orthorhombic Pd₂La [Cmcm] by r²SCAN -> intensity reflection coefficient at 450 nm 48 %, intensity reflection coefficient at 550 nm 44 %, intensity reflection coefficient at 633 nm 45 %, intensity reflection coefficient at 650 nm 45 %
TaZn5 [Cmmm] by r²SCAN -> ⟨q_Bader⟩(Ta) 0.78 e, ⟨q_Bader⟩(Zn) -0.16 e
rhombohedral TbSm₃K₄Te₈ [R3̄m] by r2SCAN+rVV10 -> mn* parallel to the (001) plane 0.45 m_e, c-axis electron effective mass 0.76 m_e
rhombohedral CoCdLi₂F₆ [R3] by r2SCAN+U -> magnetisation μ0M 0.32 T
monoclinic CuLa₄O₇ [C2/m] by r2SCAN shifted to the HSE06 gap -> refractive index at 589 nm at 61° to the c axis 2.00, refractive index at 589 nm for light polarized at 18° to a 2.08, refractive index nb at 589 nm 2.56
Zr2Ir5Al [Pbam] by r²SCAN -> Fermi-level DOS projected onto Zr 4d orbitals (per eV per Zr atom) 0.14, Fermi-level DOS projected onto Ir 5d orbitals (per eV per Ir atom) 0.63, Fermi-level DOS projected onto Al 3p orbitals (per eV per Al atom) 0.14
trigonal Gd₂H₂I₃Br [P3m1] by r2SCAN+rVV10 -> shortest Gd–H distance 2.30 angstrom, shortest Gd–Br distance 2.96 angstrom, shortest H–I distance 3.12 angstrom, shortest Gd–I distance 3.14 angstrom
orthorhombic CuTiGe [Pnma] by r²SCAN (remark: metallic, and in good metals electrons carry most of the heat) -> electronic thermal conductivity LσT at 300 K (Wiedemann–Franz) 13 W/m-K, ratio of bulk to shear moduli (K/G) 2.29, longitudinal acoustic velocity 5.75 km/s, transverse elastic wave velocity vt 3.02 km/s, average acoustic velocity 3.38 km/s, θD 414 K, minimum lattice thermal conductivity κ_min 1.1 W/m-K
monoclinic Bi₂Y₆As₃Te [C2/m] by r2SCAN+rVV10 -> bulk modulus B0 73 GPa
tetragonal ZrCaSb [P4/nmm] by r2SCAN+rVV10 -> imaginary part of the interband dielectric function at 3 eV 14, imaginary part of the interband dielectric function at 5 eV 8.1
monoclinic C₃H₆N₆O [P2₁/c] by HSE06 -> calculated electronic band gap 4.35 eV
rhombohedral VSb₃P₆O₂₄ [R3] by r2SCAN+U -> separation of the two highest valence bands in the VBM spin channel 0.00 eV, ΔE to VB top of opposite spin 2.09 eV
orthorhombic PuO₅P [Pnma] by r2SCAN+U -> shortest P–O distance 1.53 angstrom, shortest Pu–O distance 2.04 angstrom
tetragonal Zn₄CoSc₅ [P4/mmm] by r²SCAN -> enthalpy of formation -0.39 eV/atom
tetragonal CuPtFe₂ [I4/mmm] by r²SCAN -> distance between nearest iron atoms 2.59 angstrom, shortest Pt–Cu distance 2.59 angstrom
hexagonal Ti₆BSe₂ [P6̄2m] by r²SCAN -> unscreened Drude plasma frequency ħω_p 2.26 eV, lowest principal unscreened plasma frequency 1.96 eV, lowest volume plasmon energy Ep 20.06 eV, solar absorptance at zero transmittance 42 %, T_vis of a 10 nm film 20 %, hyperbolic bandwidth 0.00 eV